Tl2Zr(AsO4)2 (No. 147); r2SCAN; bulk modulus B 38.4 GPa
Sr3Ca3Ga4 (No. 38); r2SCAN; bulk modulus B 29.9 GPa
Bi3ScTi3O12 (No. 7); r2SCAN; bulk modulus B 100 GPa
La2MgSnO6 (No. 148); r2SCAN; bulk modulus B 149 GPa
Ba2ScTaS6 (No. 14); r2SCAN; bulk modulus B 75.6 GPa
LiAgIn2S4 (No. 82); r2SCAN; bulk modulus B 47.8 GPa
BiGaHfO5 (No. 15); r2SCAN; bulk modulus B 109 GPa
Ba7Ir12B12 (No. 166); r2SCAN; bulk modulus B 115 GPa
SrSi(BO3)2 (R-3); r2SCAN; bulk modulus B 129 GPa
Sc4MgC2Se (No. 187); r2SCAN; bulk modulus B 81.0 GPa
lanthanum formate (La(HCO2)3) (No. 160); r2SCAN; bulk modulus B 75.5 GPa
Y7IrS5 (No. 36); r2SCAN; bulk modulus B 85.2 GPa
laurionite-type barium hydroxide chloride; r2SCAN; bulk modulus B 38.9 GPa
HgS (P63/m); r2SCAN+rVV10; bulk modulus B 39.9 GPa [expt.: HgS (cinnabar, P3121): bulk modulus 19.4 GPa (diamond-anvil powder XRD)]
RbNa2AuO2 (Pnnm); r2SCAN; bulk modulus B 32.4 GPa
strontium yttrium tantalate (Sr2YTaO6) (No. 87); r2SCAN; bulk modulus B 145 GPa
ScHf4NbSi4 (P4/m); r2SCAN; bulk modulus B 147 GPa
BaCaIr2Si2 (No. 99); r2SCAN+rVV10; bulk modulus B 27.1 GPa
Li2CaTa2O7 (No. 63); r2SCAN; bulk modulus B 131 GPa
NiHf8Te6 (Pmmn); r2SCAN; bulk modulus B 65.1 GPa
CaNbO3 (No. 161); r2SCAN; bulk modulus B 153 GPa
bismuth diselenide (BiSe2) (No. 12); r2SCAN+rVV10; bulk modulus B 46.9 GPa
BaPt3P2 (C2/m); r2SCAN; bulk modulus B 103 GPa
sodium thiosulphate (Na2S2O3) (No. 14); r2SCAN; bulk modulus B 29.7 GPa
Sr5Ca4 (No. 139); r2SCAN; bulk modulus B 14.0 GPa
ZnTiSb2O6 (No. 1); r2SCAN; bulk modulus B 51.7 GPa
V7Cr (No. 139); r2SCAN; bulk modulus B 164 GPa
Er2YbS4 (No. 62); r2SCAN; bulk modulus B 72.5 GPa
V5Mo2Al2 (P-1); r2SCAN; bulk modulus B 158 GPa
CsHgF5 (No. 74); r2SCAN; bulk modulus B 19.7 GPa
AgHgPO4 (Fdd2); r2SCAN; bulk modulus B 43.3 GPa
Sr3Be2O5 (P21/c); r2SCAN; bulk modulus B 60.4 GPa